compound; symmetry; theory; result
Mn6O5F7; P1; r²SCAN+U; "average net Bader charge per Mn atom 1.87 e; average net Bader charge per O atom -1.15 e; average net Bader charge per F atom -0.78 e"
In6Ca13F43; R3; r2SCAN; "average net Bader charge per Ca atom 1.71 e; average net Bader charge per In atom 2.15 e; average net Bader charge per F atom -0.82 e"
GaAu3Y2; Pmm2; r2SCAN; "average net Bader charge per Y atom 1.81 e; average net Bader charge per Au atom -1.15 e; average net Bader charge per Ga atom -0.16 e"
FeNb6As2; P-62m; r2SCAN; "average net Bader charge per Nb atom 0.71 e; average net Bader charge per Fe atom -1.29 e; average net Bader charge per As atom -1.48 e"
CoZr2Si; P21/m; r2SCAN; "average net Bader charge per Zr atom 1.44 e; average net Bader charge per Co atom -1.47 e; average net Bader charge per Si atom -1.41 e"
RuZr5Sb2; I4/mcm; r2SCAN; "average net Bader charge per Zr atom 1.13 e; average net Bader charge per Ru atom -2.15 e; average net Bader charge per Sb atom -1.74 e"
CuMg4Y; Pmma; r2SCAN; "average net Bader charge per Y atom 1.28 e; average net Bader charge per Mg atom 0.74 e; average net Bader charge per Cu atom -3.86 e"
AlPd5Sc4; P4/mmm; r2SCAN; "average net Bader charge per Sc atom 1.60 e; average net Bader charge per Pd atom -1.58 e; average net Bader charge per Al atom 1.50 e"